Compound & Symmetry & System & Functional & Remark & Ionization potential [eV] \\
\hline
BeGeAs₂(101) surface & I4̄2d, no. 122 & terminated by a half-occupied layer of As over Be, from the bulk band edges & hybrid DFT (HSE06) & - & 4.87 \\
YSbF₈(100) surface & P2₁/m, no. 11 & terminated by F over a half-occupied layer of F and Sb, from the bulk band edges & hybrid DFT (HSE06) & - & 11.23 \\
ZnPt(CN)₄(111) surface & P4₂/mcm, no. 132 & terminated by a half-occupied layer of Pt over ZnCN, from the bulk band edges & hybrid DFT (HSE06) & - & 8.57 \\
GdCuO₂(112̄0) surface & R3̄m, no. 166 & terminated by GdCuO₂ over GdCuO₂, from the bulk band edges & hybrid DFT (HSE06) & - & 4.80 \\
NdFe3(BO3)4 & R32 & (01-12) surface, ending in half a plane of O over FeB, half a plane of O and O, from the bulk band edges & r2SCAN+U & 4f levels left out & 6.70 \\
Ba₃(CO₃)Cl₄(011) surface & Pnma, no. 62 & terminated by 2 Cl over Ba, from the bulk band edges & DFT (r2SCAN) & - & 6.76 \\
baddeleyite-type NbON(111̄) surface & - & terminated by O over N, from the bulk band edges & hybrid DFT (HSE06) & - & 7.25 \\
columbite-type MgV₂O₆(110) surface & - & terminated by O over O and V, from the bulk band edges & DFT (r2SCAN) & - & 8.65 \\
Ba₃Y₂WO₉(101̄1) surface & P3̄m1, no. 164 & terminated by BaO over Y, from the bulk band edges & DFT (r2SCAN) & - & 5.04 \\
AgGaTeS(101) surface & I2₁2₁2₁, no. 24 & terminated by Ag over S, from the bulk band edges & r2SCAN+rVV10 & - & 5.48 \\
SrBiMnFeO₆(112̄0) surface & R3, no. 146 & terminated by 2 O over O, from the bulk band edges & r2SCAN+U & - & 6.41 \\
AgZn₂AlTe₄(001) surface & I4̄2m, no. 121 & terminated by a half-occupied layer of Zn over 2 Te, from the bulk band edges & r2SCAN+rVV10 & - & 5.22 \\
BiCoO(AsO₄) & P1̄, no. 2 & (010) slab, terminated by a half-occupied layer of O over Co, from the bulk band edges & hybrid DFT (HSE06) & - & 7.22 \\
Ca2SnSe3 & Immm & (103) surface, ending in Ca2SnSe3 over Ca2SnSe3, from the bulk band edges & r2SCAN+rVV10 & - & 3.96 \\
Hf2N2S & P-3m1 & (0001) surface, ending in half a plane of S over Hf, from the bulk band edges & hybrid DFT (HSE06) & - & 6.74 \\
Sr₅As₂OS(110) surface & P4/mmm, no. 123 & terminated by a half-occupied layer of Sr over Sr₃As₂OS, from the bulk band edges & r2SCAN+rVV10 & - & 2.41 \\
AgMnInTe3 & Cm & (010) surface, ending in AgMnInTe3 over AgMnInTe3, from the bulk band edges & hybrid DFT (HSE06) & - & 5.48 \\
Sb₈Se₃S₉(011) surface & P1̄, no. 2 & terminated by 2 S over Se, from the bulk band edges & hybrid DFT (HSE06) & - & 6.23 \\
Ba₃Sc₄O₉(011̄2) surface & R3̄, no. 148 & terminated by O over Ba, from the bulk band edges & hybrid DFT (HSE06) & - & 5.11 \\
CrPS₄(111) surface & C2/m, no. 12 & terminated by S over S and Cr, from the bulk band edges & hybrid DFT (HSE06) & - & 6.43 \\
CoC₈O₄F₄·4H₂O(101) surface & P1̄, no. 2 & terminated by H (out of OH) over O (out of OH) and H, from the bulk band edges & hybrid DFT (HSE06) & - & 6.50 \\
BaSrTi₂O₆(110) surface & I4mm, no. 107 & terminated by Ti₂O₄ over BaSrO₂, from the bulk band edges & hybrid DFT (HSE06) & - & 7.25 \\
YVO₄(100) surface & I4₁/amd, no. 141 & terminated by O over YVO₂, from the bulk band edges & hybrid DFT (HSE06) & - & 8.68 \\
C₄₀H₂₆K₂O₈(100) surface & C2/c, no. 15 & terminated by a half-occupied layer of KH over O, from the bulk band edges & r2SCAN+rVV10 & - & 4.43 \\
K₂SrCu(NO₂)₆(100) surface & Fmmm, no. 69 & terminated by a half-occupied layer of K₂O₄ over N, from the bulk band edges & hybrid DFT (HSE06) & - & 6.34 \\
Zn2GeSiP4 & I-4 & (001) surface, ending in half a plane of ZnGe over 2 P, from the bulk band edges & DFT (r2SCAN) & - & 4.74 \\
Ba2CaF6 & Immm & (001) surface, ending in Ba over 2 F, from the bulk band edges & hybrid DFT (HSE06) & - & 7.42 \\
ErSF(101) surface & P4/nmm, no. 129 & terminated by S over F, from the bulk band edges & hybrid DFT (HSE06) & 4f levels left out & 7.02 \\
BaSrMnSe₃(001) surface & Pnma, no. 62 & terminated by Sr over Se, from the bulk band edges & r2SCAN+rVV10 & - & 4.46 \\
Ruddlesden-Popper Ba₃Zr₂S₇(100) surface & I4/mmm, no. 139 & terminated by Ba₃Zr₂S₇ over Ba₃Zr₂S₇, from the bulk band edges & r2SCAN+rVV10 & - & 4.97 \\
zircon ErVO₄(100) surface & - & terminated by O over ErVO₂, from the bulk band edges & DFT (r2SCAN) & 4f levels left out & 8.04 \\
MgCd₃Te₄(010) surface & Amm2, no. 38 & terminated by a half-occupied layer of Cd₂Te₂ over MgCdTe₂, from the bulk band edges & hybrid DFT (HSE06) & - & 6.01 \\